Relaxed structures from a DFT study of one NO molecule in amorphous TiSi2O6

They can include metastable forms, forms that only their symmetry keeps from distorting, and reference structures, such as a clean host or a free molecule. Many lattices were held, and may come from another functional. Learned potentials proposed many of the starting structures, and made any amorphous part.

A cell of the film with one added NO (1 N, 73 O, 24 Si and 12 Ti atoms, net moment 1 μB), relaxed in r2SCAN+rVV10:
110
Lattice="11.4199 -0.3749 0.1033 -0.3568 11.3142 0.1828 0.1033 0.1897 11.7594" pbc="T T T"
O 1.387 9.589 0.259
O 0.377 4.207 0.437
O 3.028 7.485 0.453
O 7.409 3.629 0.617
O 9.407 9.762 0.746
O 4.379 0.841 0.8
O 10.207 7.29 0.778
Si 2.79 9.034 0.825
O 6.233 10.882 0.82
O 8.957 1.277 1.031
Si 3.523 2.169 1.01
O 4.415 3.365 1.663
O 5.141 5.983 1.711
O 7.815 6.726 1.807
O 2.295 1.784 1.997
Si 0.609 4.695 1.964
Ti 9.143 10.977 2.001
O 2.149 5.25 2.104
Ti 7.473 2.825 2.201
Ti 9.645 6.693 2.422
O 2.798 9.217 2.423
Si 6.267 11.085 2.446
O 10.86 5.335 2.51
O 6.544 1.343 2.632
Ti 3.768 4.697 2.756
O 10.873 -0.028 2.934
O 0.524 3.401 2.959
Ti 6.657 6.21 3.023
O 7.709 10.522 2.959
O 5.088 10.279 3.128
O 8.994 2.972 3.223
Si 1.818 2.514 3.373
O 6.816 4.184 3.37
O 10.189 8.009 3.555
Si 3.628 9.849 3.656
O 3.015 3.456 3.906
O 8.548 5.904 4.03
O 6.349 7.681 4.061
O 4.665 5.53 4.18
O 2.812 11.077 4.274
Ti 8.407 4.172 4.43
Ti 11.386 -0.053 4.634
O 1.401 1.498 4.589
O 3.969 8.706 4.765
O 10.731 4.249 5.144
Si 10.66 8.126 5.1
O -0.048 9.956 5.191
Si 5.428 8.184 5.304
O 0.369 7.394 5.363
Si 4.208 5.683 5.739
O 10.143 0.515 5.804
Ti 3.19 0.596 5.77
O 2.615 5.995 5.772
N 11.264 3.491 5.854
O 4.91 0.167 6.073
O 8.201 3.575 6.136
O 9.368 8.068 6.107
O 6.141 9.356 6.183
O 5.081 6.936 6.289
Si 1.468 6.898 6.455
O 3.072 2.24 6.603
O 4.604 4.393 6.601
O 2.065 10.766 7.106
O 2.135 8.131 7.234
Si 5.366 10.404 7.169
Si 9.975 0.413 7.418
Si 4.086 3.133 7.468
O 0.681 5.943 7.496
Si 8.676 3.279 7.643
O 8.97 1.658 7.832
O 5.341 2.2 7.904
Ti 9.001 8.363 7.855
O 9.866 4.311 8.03
Si 2.617 9.485 7.951
O 4.237 9.584 8.026
O 9.212 10.211 8.032
O 11.384 0.809 8.145
O 6.434 11.196 8.099
Si 10.79 5.564 8.535
O 10.084 7.023 8.503
O 7.405 7.77 8.515
O 7.471 3.431 8.692
O 3.418 3.711 8.837
Ti 6.546 1.388 8.932
O 1.99 9.49 9.437
Si 0.218 1.462 9.617
O 0.594 3.008 9.929
O 11.258 5.215 10.047
O 5.425 0.575 10.111
Si 7.314 7.318 10.098
O 1.311 0.422 10.17
Si 3.946 3.897 10.347
O 7.625 5.726 10.271
O 5.548 3.58 10.449
O 10.224 0.796 10.504
O 7.707 1.801 10.517
Ti 7.296 3.966 10.549
O 10.922 9.106 10.47
Si 0.986 10.118 10.523
O 5.875 7.564 10.813
O 8.471 8.251 10.754
Si 11.263 3.825 10.851
O 3.819 5.422 10.863
O 9.69 3.328 10.96
Si 9.153 1.784 11.193
O 3.127 2.893 11.32
Si 9.803 8.654 11.565
Ti 4.599 6.729 11.821
O 4.104 9.956 11.804
Si 4.933 11.327 11.786

A cell of the film with one added NO (1 N, 73 O, 24 Si and 12 Ti atoms, net moment 1 μB), relaxed in r2SCAN+rVV10:
110
Lattice="11.4199 -0.3749 0.1033 -0.3568 11.3142 0.1828 0.1033 0.1897 11.7594" pbc="T T T"
O 1.328 9.522 0.258
O 3.019 7.464 0.433
O 0.335 4.153 0.548
O 7.382 3.662 0.554
O 6.156 10.845 0.731
O 4.286 0.803 0.795
O 10.19 7.294 0.802
Si 2.759 9.012 0.794
O 9.446 9.786 0.753
O 8.921 1.295 1.012
Si 3.482 2.172 0.991
O 4.408 3.35 1.626
O 5.125 5.976 1.68
O 7.79 6.742 1.798
O 2.232 1.86 1.983
Ti 9.142 11.008 1.988
Ti 7.414 2.842 2.118
Si 0.592 4.697 2.054
O 2.146 5.234 2.134
Si 6.235 11.067 2.347
Ti 9.617 6.686 2.44
O 2.811 9.21 2.388
O 6.504 1.335 2.489
O 10.864 5.367 2.57
Ti 3.777 4.681 2.742
O 7.677 10.51 2.863
O 10.838 -0.003 2.964
Ti 6.622 6.22 2.998
O 0.514 3.455 3.115
O 5.091 10.277 3.104
O 8.93 3.019 3.166
O 6.707 4.166 3.317
Si 1.818 2.537 3.414
O 10.133 7.984 3.598
Si 3.634 9.835 3.63
O 3.065 3.435 3.912
O 8.49 5.843 3.998
O 6.355 7.682 4.061
O 4.647 5.566 4.152
O 2.82 11.058 4.256
Ti 8.27 4.129 4.4
Ti 11.418 -0.077 4.641
O 1.437 1.468 4.594
O 3.975 8.693 4.737
N 7.477 0.826 5.139
Si 10.655 8.098 5.126
O 6.991 1.881 5.231
O -0.022 9.919 5.168
Si 5.425 8.176 5.301
O 0.335 7.336 5.386
Si 4.198 5.683 5.715
O 10.22 0.498 5.847
Ti 3.178 0.575 5.758
O 2.607 5.979 5.764
O 4.887 0.129 6.091
O 8.554 3.711 6.15
O 9.388 8.077 6.165
O 6.121 9.335 6.205
O 5.072 6.927 6.282
O 4.621 4.38 6.546
Si 1.466 6.877 6.462
O 3.092 2.224 6.574
O 2.04 10.769 7.111
O 2.138 8.144 7.183
Si 5.35 10.378 7.195
Si 4.103 3.128 7.425
Si 10.036 0.409 7.458
O 0.754 5.951 7.572
Si 8.816 3.294 7.673
O 9.005 1.65 7.821
O 5.379 2.218 7.849
Ti 9.064 8.358 7.918
Si 2.593 9.481 7.945
O 4.212 9.576 8.057
O 9.273 10.213 8.079
O 6.413 11.177 8.13
O 11.43 0.843 8.188
O 10.015 4.231 8.202
O 7.434 7.816 8.53
O 7.529 3.468 8.628
Si 10.879 5.547 8.625
O 10.11 6.978 8.559
O 3.425 3.698 8.792
Ti 6.539 1.397 8.918
O 1.937 9.465 9.419
Si 0.241 1.472 9.667
O 0.627 3.004 10.019
O -0.065 5.609 10.047
O 5.36 0.646 10.086
Si 7.3 7.352 10.104
O 1.304 0.398 10.218
O 7.605 5.756 10.249
Si 3.951 3.886 10.302
O 5.559 3.583 10.368
O 10.225 0.811 10.514
O 7.713 1.822 10.475
Ti 7.3 3.992 10.474
O 10.883 9.089 10.457
Si 0.952 10.09 10.523
O 3.821 5.41 10.822
O 5.849 7.586 10.794
O 8.44 8.27 10.803
Si 11.286 3.827 10.926
O 9.7 3.349 10.972
Si 9.149 1.809 11.178
O 3.137 2.885 11.28
Si 5.201 0.019 11.55
Si 9.79 8.657 11.588
O 4.014 9.962 11.709
Ti 4.587 6.717 11.79

A cell of the film with one added NO (1 N, 73 O, 24 Si and 12 Ti atoms, net moment 1 μB), relaxed in r2SCAN+rVV10:
110
Lattice="11.4199 -0.3749 0.1033 -0.3568 11.3142 0.1828 0.1033 0.1897 11.7594" pbc="T T T"
O 1.351 9.534 0.277
O 3.007 7.451 0.408
O 7.373 3.664 0.517
O 0.334 4.151 0.549
O 4.275 0.803 0.794
O 10.193 7.298 0.82
Si 2.772 8.994 0.807
O 9.381 9.773 0.775
O 6.166 10.877 0.774
O 8.903 1.304 1.012
Si 3.472 2.176 0.979
O 4.395 3.361 1.603
O 5.114 5.99 1.67
O 7.787 6.751 1.788
O 2.226 1.864 1.974
Ti 9.119 11.017 2
Ti 7.401 2.854 2.083
Si 0.589 4.697 2.056
O 2.141 5.239 2.135
Ti 9.603 6.673 2.447
O 2.823 9.164 2.404
Si 6.22 11.101 2.392
O 6.468 1.37 2.525
O 10.852 5.357 2.571
Ti 3.779 4.689 2.731
O 10.839 -0.01 2.949
O 7.666 10.579 2.933
Ti 6.622 6.229 2.992
O 8.913 3.029 3.146
O 0.515 3.455 3.117
O 5.074 10.291 3.124
O 6.681 4.179 3.244
Si 1.823 2.541 3.409
O 10.122 7.961 3.609
Si 3.625 9.816 3.645
O 3.073 3.438 3.9
O 8.441 5.818 3.998
O 4.653 5.571 4.147
O 6.357 7.698 4.053
O 2.791 11.03 4.263
Ti 8.213 4.09 4.394
Ti 11.438 -0.093 4.623
O 1.445 1.468 4.585
O 3.978 8.685 4.758
N 6.915 2.022 5.109
Si 10.666 8.085 5.128
O -0.002 9.902 5.147
O 7.449 1.006 5.273
Si 5.438 8.177 5.304
O 0.346 7.324 5.39
Si 4.214 5.684 5.713
O 10.26 0.47 5.848
Ti 3.173 0.568 5.756
O 2.624 5.982 5.777
O 4.883 0.124 6.083
O 8.563 3.67 6.138
O 9.403 8.076 6.17
O 6.129 9.343 6.205
O 5.099 6.92 6.282
O 4.637 4.374 6.537
Si 1.476 6.873 6.471
O 3.091 2.225 6.557
O 2.039 10.772 7.12
O 2.133 8.145 7.198
Si 5.346 10.378 7.193
Si 4.105 3.123 7.411
Si 10.069 0.396 7.458
O 0.762 5.943 7.576
Si 8.834 3.274 7.666
O 9.047 1.64 7.819
O 5.372 2.201 7.84
Ti 9.072 8.355 7.921
Si 2.59 9.483 7.955
O 0.037 1.196 8.099
O 4.211 9.577 8.059
O 9.289 10.207 8.086
O 6.411 11.18 8.126
O 10.012 4.238 8.193
O 7.436 7.821 8.519
O 7.534 3.442 8.606
Si 10.884 5.546 8.624
O 10.122 6.98 8.562
O 3.423 3.696 8.775
Ti 6.524 1.387 8.928
O 1.937 9.472 9.432
Si 0.253 1.469 9.68
O 0.63 3.006 10.016
O -0.066 5.607 10.048
O 5.367 0.616 10.1
Si 7.3 7.349 10.09
O 1.321 0.407 10.244
O 7.586 5.748 10.216
O 5.559 3.542 10.336
Si 3.956 3.875 10.284
Ti 7.295 3.984 10.441
O 10.239 0.806 10.532
O 7.722 1.809 10.46
O 10.888 9.11 10.495
Si 0.962 10.098 10.546
O 3.851 5.399 10.805
O 5.856 7.594 10.787
O 8.456 8.246 10.789
Si 11.287 3.825 10.927
O 9.702 3.344 10.966
Si 9.151 1.806 11.175
O 3.133 2.881 11.263
Si 9.782 8.656 11.605
Ti 4.591 6.719 11.776
O 4.051 9.94 11.752
Si 4.855 11.326 11.758

A cell of the film with one added NO (1 N, 73 O, 24 Si and 12 Ti atoms, net moment 1 μB), relaxed in r2SCAN+rVV10:
110
Lattice="11.4199 -0.3749 0.1033 -0.3568 11.3142 0.1828 0.1033 0.1897 11.7594" pbc="T T T"
O 0.294 4.017 0.485
O 6.26 10.814 0.527
O 4.382 0.78 0.671
O 7.299 3.614 0.667
O 3.11 7.576 0.659
Si 2.811 9.164 0.736
O 9.715 9.721 0.718
O 10.199 7.171 0.76
O 9.162 1.117 0.923
Si 3.606 2.138 0.968
O 4.63 3.193 1.727
O 5.119 5.88 1.683
O 7.772 6.807 1.766
O 2.329 1.819 1.913
Si 0.554 4.526 1.999
O 2.144 5.014 2.039
Ti 9.334 10.92 1.954
Ti 6.723 2.933 2.179
Si 6.383 10.952 2.153
O 2.805 9.663 2.265
O 6.5 1.174 2.395
Ti 9.598 6.553 2.385
O 10.775 5.146 2.52
N 1.207 7.564 2.52
O 7.803 10.403 2.704
Ti 3.767 4.643 2.786
O 5.268 10.044 2.827
O 10.979 -0.105 3.01
Ti 6.613 6.284 2.974
O 0.523 3.284 3.063
O 8.367 2.927 3.163
Si 1.864 2.414 3.359
O 6.304 4.295 3.534
O 1.775 7.398 3.524
Si 3.795 10.067 3.476
O 10.126 7.797 3.606
O 3.664 0.153 3.887
O 3.086 3.343 3.893
O 8.383 5.748 3.881
O 4.262 5.762 4.132
O 6.278 7.68 4.069
Ti 7.97 4.082 4.406
Ti 0.047 0.194 4.594
O 1.524 1.345 4.553
O 3.961 8.943 4.651
Si 10.514 7.991 5.17
O -0.101 9.779 5.2
Si 5.336 8.282 5.253
O 0.1 7.201 5.589
Ti 3.357 0.734 5.651
Si 4.033 5.785 5.742
O 10.169 0.455 5.767
O 2.44 5.901 5.943
O 5.035 0.278 6.102
O 8.288 3.603 6.135
O 9.182 8.05 6.117
O 4.865 7.08 6.242
O 6.138 9.381 6.152
O 4.643 4.505 6.505
O 3.192 2.313 6.571
Si 1.354 6.896 6.583
O 2.121 10.838 6.844
O 2.097 8.241 7.033
Si 5.406 10.44 7.159
Si 9.984 0.394 7.379
Si 4.199 3.234 7.414
Si 8.778 3.295 7.627
O 8.978 1.649 7.778
O 5.512 2.359 7.797
Si 2.598 9.578 7.764
O 0.777 6.104 7.854
Ti 8.926 8.361 7.883
O 4.212 9.64 7.943
O 11.418 0.822 8.048
O 10.015 4.27 7.998
O 9.226 10.202 8.024
O 6.485 11.18 8.119
O 9.957 6.978 8.518
Si 10.761 5.574 8.648
O 7.34 7.817 8.602
O 7.618 3.48 8.728
O 3.518 3.769 8.796
Ti 6.616 1.437 8.861
O 1.925 9.605 9.225
Si 0.168 1.463 9.533
O 5.35 0.707 9.949
O 0.518 3.003 9.912
O 1.213 0.41 10.146
O 11.097 5.214 10.197
Si 7.331 7.35 10.181
O 10.118 0.77 10.276
Si 4.002 3.997 10.315
O 7.709 5.769 10.347
O 5.612 3.754 10.414
O 10.943 8.962 10.366
Si 0.951 10.101 10.394
O 7.637 1.781 10.534
Ti 7.379 4.005 10.567
O 3.766 5.514 10.829
O 8.471 8.306 10.825
Si 11.17 3.771 10.893
O 5.894 7.565 10.905
O 9.592 3.277 10.957
Si 9.118 1.698 11.132
O 3.235 2.988 11.326
Si 5.283 0.017 11.394
O 4.064 9.977 11.538
Si 9.885 8.58 11.551
Ti 4.58 6.753 11.856
O 1.489 9.723 11.861

A cell of the film with one added NO (1 N, 73 O, 24 Si and 12 Ti atoms, net moment 1 μB), relaxed in r2SCAN+rVV10:
110
Lattice="11.4199 -0.3749 0.1033 -0.3568 11.3142 0.1828 0.1033 0.1897 11.7594" pbc="T T T"
Ti 4.554 6.579 0.158
O 1.395 9.491 0.267
O 0.255 4.178 0.552
O 7.205 3.628 0.675
O 3.06 7.425 0.689
O 10.226 7.198 0.805
O 9.495 9.682 0.816
O 6.211 10.869 0.78
O 4.291 0.739 0.89
Si 2.774 8.993 0.923
O 9.097 1.105 1.031
Si 3.569 2.145 1.105
O 4.594 3.244 1.806
O 5.172 5.965 1.793
O 7.787 6.895 1.861
O 2.282 1.905 2.048
Si 0.577 4.676 2.064
O 2.167 5.141 2.122
Ti 9.211 10.896 2.077
Ti 6.723 2.979 2.25
Si 6.276 11.02 2.41
Ti 9.623 6.67 2.46
O 2.716 9.288 2.506
O 6.41 1.256 2.626
O 10.884 5.356 2.634
Ti 3.787 4.736 2.854
O 10.932 -0.077 3.035
O 5.121 10.128 3.041
O 7.705 10.49 2.957
O 8.416 2.996 3.126
O 0.499 3.438 3.131
Ti 6.651 6.353 3.083
Si 1.823 2.563 3.464
O 6.372 4.332 3.596
O 10.12 7.968 3.615
Si 3.651 9.919 3.667
O 3.071 3.465 3.979
O 8.44 5.803 3.963
O 4.366 5.787 4.234
O 6.328 7.756 4.178
O 2.98 11.261 4.213
Ti 8.049 4.108 4.426
Ti 0.091 0.239 4.599
O 1.471 1.502 4.648
O 3.944 8.841 4.856
Si 10.594 8.081 5.164
O 0.017 9.841 5.207
Si 5.391 8.291 5.398
O 0.199 7.274 5.491
Ti 3.255 0.76 5.731
Si 4.102 5.822 5.843
O 10.275 0.412 5.867
O 2.522 6.067 5.978
O 4.958 0.306 6.103
O 8.245 3.508 6.135
O 9.284 8.118 6.144
O 6.138 9.45 6.265
O 5.017 7.048 6.378
O 3.061 2.36 6.639
O 4.585 4.505 6.628
Si 1.345 6.954 6.599
O 2.044 10.909 6.973
O 1.951 8.303 7.236
Si 5.347 10.516 7.221
Si 10.086 0.371 7.479
Si 4.073 3.245 7.508
Si 8.742 3.226 7.639
O 0.692 6.016 7.731
O 9.133 1.65 7.817
O 5.32 2.298 7.917
Ti 8.949 8.374 7.907
Si 2.534 9.655 7.885
O 6.731 -0.027 8.031
O 9.889 4.305 8.006
O 4.155 9.687 7.985
O 0.085 1.103 8.12
O 9.241 10.198 8.111
O 9.998 7.01 8.538
Si 10.719 5.558 8.623
O 7.353 7.785 8.584
O 7.561 3.354 8.733
O 3.432 3.794 8.914
Ti 6.416 1.465 9.056
O 1.951 9.767 9.38
N 3.041 7.04 9.632
Si 0.185 1.458 9.698
O 0.494 3.016 10.036
O 1.94 7.092 9.997
O 5.257 0.591 10.166
O 11.044 5.194 10.173
Si 7.329 7.312 10.157
O 7.599 5.699 10.307
O 1.228 0.472 10.424
O 10.124 0.758 10.403
O 5.619 3.418 10.372
Si 4.048 3.848 10.405
O 10.953 9.06 10.498
O 7.629 1.728 10.613
Ti 7.367 3.927 10.585
Si 0.971 10.162 10.583
O 8.522 8.207 10.787
O 5.937 7.604 10.935
Si 11.126 3.805 10.966
O 4.039 5.331 11.042
O 9.554 3.268 11.052
Si 9.098 1.672 11.233
O 3.215 2.899 11.415
Si 9.852 8.593 11.607
Si 4.865 11.281 11.822
O 4.09 9.875 11.861

A cell of the film with one added NO (1 N, 73 O, 24 Si and 12 Ti atoms, net moment 1 μB), relaxed in r2SCAN+rVV10:
110
Lattice="11.795 0.0352 -0.0403 0.0325 11.7829 0.3446 -0.0397 0.3433 11.582" pbc="T T T"
O 5.935 0.802 0.165
Si 5.578 5.561 0.364
Si 4.377 0.477 0.526
O 3.576 1.862 0.47
O 8.74 8.579 0.661
Si 7.382 0.364 0.768
O 10.922 1.568 0.815
Si 9.538 2.37 0.837
Si 0.114 0.232 0.943
O 1.707 4.176 1.063
O 4.6 4.495 1.057
O 3.003 7.276 1.148
O 0.427 7.86 1.079
O 8.266 1.57 1.457
Ti 3.297 3.315 1.501
O 9.626 3.849 1.454
O 6.114 6.577 1.523
O 1.387 0.536 1.91
O 11.06 10.854 1.914
O 10.83 6.059 2.239
O 7.068 11.092 2.296
O 4.473 11.634 2.402
Si 11.729 7.37 2.504
Si 9.69 4.989 2.609
O 8.277 5.734 2.729
O 2.688 9.572 2.757
Ti 2.855 7.818 2.892
Si 6.769 6.243 2.972
O 3.409 2.72 3.15
O 10.873 8.547 3.204
Si 5.791 11.256 3.312
O 1.284 7.057 3.406
Si 11.063 10.147 3.384
Ti 2.177 11.194 3.489
O 5.867 5.116 3.702
O 6.821 7.562 3.928
O 6.019 0.685 4.005
O 10.062 4.262 4.002
O 4.231 7.555 4.033
O 5.549 9.88 4.082
O 0.634 10.53 4.199
O 9.818 10.65 4.255
O 3.07 0.259 4.4
O 7.124 3.034 4.552
Si 5.538 8.341 4.559
O 8.507 0.842 4.93
Ti 3.337 2.034 4.907
Si 7.038 1.481 5.004
Si 5.967 4.114 4.966
O 1.662 2.582 5.277
O 4.633 3.33 5.381
Si 10.371 4.828 5.474
O 11.249 6.229 5.462
Si 9.353 11.288 5.646
O 9.079 5.494 6.225
O 5.547 8.311 6.175
O 6.425 4.975 6.277
O 11.071 3.692 6.364
O 8.391 10.204 6.371
O 6.478 1.422 6.507
O 10.595 11.681 6.599
O 3.698 1.296 6.781
Ti 0.869 2.91 6.835
Ti 10.351 7.09 6.804
O 4.311 10.447 7.141
O 8.451 7.686 7.236
O 11.016 8.717 7.276
Ti 7.513 5.85 7.382
Si 5.204 9.163 7.519
Si 11.037 0.345 7.736
O 0.438 1.377 7.705
Si 8.148 9.266 7.666
O 2.005 3.964 7.751
Ti 5.5 1.926 7.97
Si 3.797 11.721 8.007
O 6.647 9.527 8.17
O 10.866 6.188 8.264
O 9.763 1.006 8.508
O 3.737 5.826 8.477
O 6.303 6.581 8.531
O 4.488 3.316 8.615
O 4.38 8.316 8.623
O 4.965 0.376 8.704
Si 3.233 4.313 8.742
O 8.176 4.722 8.672
Si 10.794 9.356 8.778
O 9.179 9.654 8.858
O 11.55 10.789 8.895
O 2.494 11.366 8.891
O 7.046 2.101 9.052
Si 4.817 6.836 9.116
Ti 8.527 1.49 9.701
O 11.244 8.313 9.909
Ti 11.091 6.451 10.019
O 2.619 4.285 10.254
Ti 8.343 4.813 10.43
O 11.732 4.733 10.503
Ti 2.091 11.04 10.625
O 9.427 6.205 10.71
O 4.84 6.718 10.732
O 9.068 3.012 10.823
O 1.993 9.25 10.836
O 1.38 6.609 10.855
Si 1.424 4.938 11.112
O 6.822 5.094 11.317
O 0.689 11.941 11.413
O 8.278 12.075 11.398
O 3.576 11.535 11.53
N 7.761 8.895 11.554
Si 1.714 7.962 11.751

A cell of the film with one added NO (1 N, 73 O, 24 Si and 12 Ti atoms, net moment 1 μB), relaxed in r2SCAN+rVV10:
110
Lattice="11.795 0.0352 -0.0403 0.0325 11.7829 0.3446 -0.0397 0.3433 11.582" pbc="T T T"
O 5.932 0.811 0.167
Si 5.579 5.559 0.365
Si 4.375 0.479 0.527
O 3.569 1.861 0.472
N 8.669 8.533 0.669
Si 7.38 0.37 0.766
O 10.923 1.569 0.817
Si 9.538 2.371 0.838
Si 0.119 0.235 0.943
O 1.705 4.178 1.064
O 4.6 4.489 1.051
O 2.998 7.277 1.149
O 0.419 7.855 1.082
O 8.266 1.572 1.458
Ti 3.296 3.316 1.504
O 9.628 3.851 1.454
O 6.109 6.568 1.53
O 1.391 0.541 1.911
O 11.07 10.854 1.913
O 10.822 6.062 2.252
O 7.067 11.09 2.287
O 4.473 11.634 2.402
Si 11.725 7.37 2.51
Si 9.687 4.985 2.615
O 8.268 5.715 2.744
O 2.682 9.573 2.757
Ti 2.852 7.82 2.893
Si 6.764 6.237 2.978
O 3.413 2.724 3.154
O 10.879 8.552 3.214
Si 5.792 11.257 3.309
O 1.283 7.056 3.408
Si 11.067 10.152 3.384
Ti 2.178 11.197 3.49
O 5.854 5.118 3.712
O 6.821 7.561 3.927
O 6.027 0.686 3.998
O 10.066 4.252 4.004
O 4.23 7.559 4.034
O 5.553 9.881 4.08
O 0.635 10.539 4.204
O 9.819 10.661 4.25
O 3.074 0.261 4.4
O 7.12 3.037 4.554
Si 5.539 8.342 4.559
O 8.511 0.85 4.933
Ti 3.337 2.035 4.909
Si 7.039 1.483 5.003
Si 5.963 4.115 4.973
O 1.661 2.583 5.277
O 4.631 3.329 5.393
Si 10.372 4.821 5.476
O 11.253 6.221 5.462
Si 9.355 11.294 5.643
O 9.08 5.492 6.224
O 5.55 8.312 6.174
O 6.425 4.974 6.284
O 11.071 3.688 6.369
O 8.391 10.205 6.361
O 6.475 1.417 6.503
O 10.595 11.681 6.6
O 3.696 1.295 6.783
Ti 0.871 2.91 6.838
Ti 10.356 7.087 6.8
O 4.314 10.448 7.141
O 8.456 7.687 7.229
O 11.027 8.712 7.272
Ti 7.517 5.85 7.383
Si 5.208 9.164 7.519
Si 11.041 0.344 7.736
O 0.443 1.375 7.705
Si 8.152 9.268 7.657
O 2.007 3.967 7.752
Ti 5.5 1.927 7.968
Si 3.798 11.72 8.008
O 6.652 9.527 8.166
O 10.867 6.185 8.262
O 9.77 1.006 8.51
O 3.744 5.825 8.479
O 6.31 6.584 8.534
O 4.488 3.314 8.62
O 4.385 8.317 8.624
O 4.967 0.377 8.704
Si 3.235 4.314 8.744
O 8.179 4.721 8.672
Si 10.8 9.356 8.771
O 9.187 9.657 8.844
O 11.557 10.788 8.892
O 2.497 11.362 8.892
O 7.049 2.103 9.046
Si 4.823 6.836 9.118
Ti 8.528 1.491 9.698
O 11.239 8.313 9.908
Ti 11.091 6.45 10.016
O 2.619 4.288 10.255
Ti 8.345 4.812 10.43
O 11.731 4.732 10.504
Ti 2.092 11.041 10.627
O 9.426 6.208 10.705
O 4.845 6.72 10.734
O 9.068 3.011 10.824
O 1.986 9.251 10.842
O 1.377 6.61 10.856
Si 1.423 4.939 11.113
O 6.825 5.095 11.316
O 0.693 11.948 11.412
O 8.275 12.081 11.397
O 7.748 8.904 11.491
O 3.579 11.534 11.53
Si 1.708 7.962 11.754

A cell of the film with one added NO (1 N, 73 O, 24 Si and 12 Ti atoms, net moment 1 μB), relaxed in r2SCAN+rVV10:
110
Lattice="11.795 0.0352 -0.0403 0.0325 11.7829 0.3446 -0.0397 0.3433 11.582" pbc="T T T"
O 5.936 0.828 0.18
Si 5.584 5.547 0.366
Si 4.381 0.482 0.532
O 3.569 1.861 0.478
Si 7.382 0.376 0.775
O 10.931 1.568 0.818
Si 9.548 2.372 0.838
Si 0.124 0.232 0.944
O 1.708 4.18 1.067
O 4.604 4.484 1.06
O 3.012 7.273 1.147
O 0.435 7.854 1.084
O 8.274 1.579 1.46
Ti 3.296 3.314 1.509
O 9.64 3.853 1.452
O 6.118 6.564 1.525
O 1.395 0.536 1.914
O 11.072 10.853 1.915
O 10.834 6.061 2.249
O 7.076 11.111 2.312
O 4.477 11.634 2.406
Si 11.739 7.368 2.51
Si 9.697 4.985 2.614
O 8.281 5.721 2.738
O 2.695 9.571 2.752
Ti 2.862 7.819 2.89
Si 6.774 6.238 2.975
O 3.412 2.718 3.158
O 10.882 8.548 3.205
Si 5.793 11.263 3.321
O 1.293 7.057 3.412
Si 11.076 10.148 3.385
Ti 2.187 11.193 3.489
O 5.868 5.118 3.71
O 6.83 7.562 3.924
O 6.011 0.691 4.019
O 10.073 4.253 4.003
O 4.24 7.557 4.029
O 5.558 9.882 4.085
O 0.646 10.527 4.202
O 9.83 10.654 4.254
O 3.078 0.254 4.404
O 7.128 3.037 4.556
Si 5.548 8.341 4.557
O 8.508 0.841 4.923
Ti 3.346 2.028 4.912
Si 7.041 1.484 5.009
Si 5.97 4.115 4.972
O 1.67 2.573 5.285
O 4.637 3.328 5.389
Si 10.378 4.82 5.476
O 11.258 6.22 5.463
Si 9.358 11.291 5.642
O 9.085 5.488 6.224
O 5.556 8.304 6.172
O 6.428 4.973 6.285
O 11.076 3.685 6.369
O 8.395 10.202 6.36
O 6.493 1.426 6.515
O 10.595 11.684 6.601
O 3.714 1.288 6.786
Ti 0.875 2.905 6.841
Ti 10.359 7.085 6.801
O 4.314 10.437 7.14
O 8.458 7.683 7.226
O 11.025 8.712 7.273
Ti 7.524 5.845 7.384
Si 5.21 9.155 7.516
Si 11.041 0.343 7.738
O 0.443 1.373 7.71
Si 8.156 9.263 7.654
O 2.011 3.96 7.757
Ti 5.507 1.917 7.978
Si 3.808 11.71 8.01
O 6.655 9.525 8.161
O 10.867 6.184 8.265
O 9.768 1.002 8.512
O 3.754 5.813 8.478
O 6.319 6.58 8.539
O 4.489 3.3 8.628
O 4.391 8.306 8.622
O 4.981 0.358 8.704
Si 3.239 4.304 8.748
O 8.186 4.716 8.673
Si 10.8 9.353 8.774
O 9.185 9.651 8.846
O 11.556 10.786 8.892
O 2.503 11.362 8.893
O 7.05 2.1 9.061
Si 4.83 6.826 9.119
Ti 8.533 1.491 9.706
O 11.253 8.311 9.905
Ti 11.094 6.452 10.019
O 2.622 4.284 10.259
Ti 8.352 4.812 10.431
O 11.734 4.734 10.507
Ti 2.1 11.041 10.628
O 9.428 6.21 10.709
O 4.849 6.708 10.735
O 9.08 3.013 10.824
O 2 9.25 10.841
O 1.386 6.609 10.855
Si 1.427 4.939 11.116
O 7.199 8.975 11.236
O 6.828 5.081 11.318
N 6.275 9.682 11.279
O 0.696 11.942 11.414
O 8.276 12.082 11.405
O 3.58 11.544 11.532
Si 1.721 7.96 11.752
